DFT results

Calculations on the reaction [C5HF6O2]* + Ru(tmm)(CO)3 → [C5HF6O2]Ru(tmm)(CO)2* + CO (Ru(tmm)(CO)3 = tricarbonyl(trimethylenemethane)ruthenium) at a full inhibitor layer of hexafluoroacetylacetone (enol) (bound by Hhfac + NH2* → C5HO2F6* + NH3; 1.7 per nm²) on amorphous Si3N4 surface with 4.3 NH2 nm⁻² and 4.3 NH nm⁻² (surface cell area 1.16 nm², p = 10 Pa) with transition-state theory on HSE06-D3(BJ)//r²SCAN+rVV10 (remark: not checked against measurements; its edge-sharing tetrahedra may be unusually reactive; one patch of a glass that a learned potential made; the slab has a lower form; with estimated vibrations) yield a Arrhenius activation energy of the reaction from the adsorbed state (250 °C) of 2.19 eV, a log10 of the rate constant of the reaction from the adsorbed state in s⁻¹ (250 °C) of -7.6, a log10 of the reverse rate constant in s⁻¹ (250 °C) of 9.4 and a log10 of the reaction probability per collision (250 °C) of -22.0.
With transition-state theory on rev-vdW-DF2//r²SCAN+rVV10, we obtain for the reaction [C4H10O2Si]H* + MoCl5 → [C4H10O2Si]MoCl4* + HCl at a full inhibitor layer of butyltrihydroxysilane (bound by Si(nBu)(OH)3 + H* → SiC4H11O2* + H2O; 2.8 per nm²) on amorphous SiO2 with 4.1 OH per nm² (1.45 nm² cell, gas at 10 Pa) (remark: not checked against measurements; an unconfirmed saddle; one patch of a glass that a learned potential made; the slab has a lower form; with estimated vibrations) a Arrhenius activation energy of the reaction from the adsorbed state (400 °C) of 0.96 eV, a log10 of the rate constant of the reaction from the adsorbed state in s⁻¹ (400 °C) of 6.0, a log10 of the reverse rate constant in s⁻¹ (400 °C) of 8.6 and a log10 of the reaction probability per collision (400 °C) of -4.6.
With transition-state theory on r²SCAN+rVV10, we obtain for the reaction Ru(C6H6)(chd) → C12H13Ru* + H* (by C-H scission; Ru(C6H6)(chd) = (benzene)(1,3-cyclohexadiene)ruthenium) at a full inhibitor layer of butanethiol (bound by BuSH → C4H9S* + ½ H2; 5.7 per nm²), less one molecule per cell, on bare Ru(0001) surface (surface cell area 1.57 nm², p = 10 Pa) (remark: not checked against measurements; an unconfirmed saddle; with estimated vibrations) a Arrhenius activation energy of the reaction from the adsorbed state (250 °C) of 1.20 eV, a log10 of the prefactor of the reaction from the adsorbed state in s⁻¹ (250 °C) of 12.9, a log10 of the rate constant of the reaction from the adsorbed state in s⁻¹ (250 °C) of 1.3, a log10 of the reverse rate constant in s⁻¹ (250 °C) of 5.5 and a log10 of the reaction probability per collision (250 °C) of -11.4.
Calculations on the reaction [C4H9O3P]H* + Mo(NtBu)2(NMe2)2 → [C4H9O3P]Mo(NtBu)2(NMe2)* + HNMe2 (Mo(NtBu)2(NMe2)2 = bis(tert-butylimido)bis(dimethylamido)molybdenum) at a full inhibitor layer of butylphosphonic acid (bound by BuPO3H2 → PC4H10O3* + ½ H2; 5.6 per nm²), less one molecule per cell, on clean (100) surface of TiN (surface cell area 1.78 nm², p = 10 Pa) with transition-state theory on r²SCAN+rVV10 (remark: not checked against measurements; from a constrained structure, not a true saddle; with estimated vibrations) yield a Arrhenius activation energy of the reaction from the adsorbed state (250 °C) of 4.20 eV, a log10 of the prefactor of the reaction from the adsorbed state in s⁻¹ (250 °C) of 8.6, a log10 of the rate constant of the reaction from the adsorbed state in s⁻¹ (250 °C) of -31.9 and a log10 of the reaction probability per collision (250 °C) of -45.8.
Calculations on the reaction WCl5 → WCl4* + Cl* at a full inhibitor layer of bis(dimethylamino)dimethylsilane (bound by SiMe2(NMe2)2 → SiC4H12N* + C2H6N*; 1.3 per nm²) on bare W(110) surface (surface cell area 1.48 nm², p = 10 Pa) with transition-state theory on rev-vdW-DF2//r²SCAN+rVV10 (remark: not checked against measurements; from a constrained structure, not a true saddle; the adsorbed precursor is ionized, so this holds only at about one per cell; the rate leaves out the wait in a deeper state, so may be far too fast; the top may be a constrained point on the way into the layer; with estimated vibrations) yield a Arrhenius activation energy of the reaction from the adsorbed state (400 °C) of 0.39 eV and a log10 of the rate constant of the reaction from the adsorbed state in s⁻¹ (400 °C) of 10.1.
Calculations on the reaction HfCp(NMe2)3 → C11H22HfN3* + H* (by C-H scission; HfCp(NMe2)3 = (cyclopentadienyl)tris(dimethylamido)hafnium) at a full inhibitor layer of diethyl sulfide (bound by Et2S → C4H9S* + ½ H2; 2.7 per nm²), less one molecule per cell, on bare Cu(111) surface (surface cell area 1.48 nm², p = 10 Pa) with transition-state theory on optB88-vdW//r²SCAN+rVV10 (remark: not checked against measurements; an unconfirmed saddle; with estimated vibrations) yield a Arrhenius activation energy of the reaction from the adsorbed state (250 °C) of 0.77 eV, a log10 of the rate constant of the reaction from the adsorbed state in s⁻¹ (250 °C) of 5.3, a log10 of the reverse rate constant in s⁻¹ (250 °C) of 12.1 and a log10 of the reaction probability per collision (250 °C) of -3.7.